First-principles data

## substitutional As impurity at a lattice site 4.4 Å beneath the (10-11) surface of Ru
rev-vdW-DF2 results
height of As above the clean surface's top atoms: -4.38 Å
displacement of As from the lattice site: 0.02 Å
distance from As to the nearest Ru: 2.66 Å
Bader charge of As: -0.04 e
largest displacement of a host atom: 0.05 Å

## substitutional As at a lattice site 5.2 Å below the ferromagnetic Ni(100) surface
rev-vdW-DF2 results
height of As above the clean surface's top atoms: -5.17 Å
displacement of As from the lattice site: 0.02 Å
distance from As to the nearest Ni: 2.48 Å
Bader charge of As: -0.03 e
change in the slab's magnetic moment: -2.3 μB
largest displacement of a host atom: 0.05 Å